DFT results

[r²SCAN] tetragonal BaY4Al5 (P4/mmm): elastic stiffness constant C11 = 64.9 GPa, elastic stiffness constant C12 = 48.9 GPa, elastic stiffness constant C13 = 44.1 GPa, elastic stiffness constant C33 = 77.7 GPa, elastic stiffness constant C44 = 53.1 GPa, elastic stiffness constant C66 = 62.4 GPa
[r²SCAN] orthorhombic Pb2B5O9I (Pnn2): computed smallest direct band-gap energy E_g,dir = 3.64 eV, computed band gap in the presence of spin-orbit coupling = 2.94 eV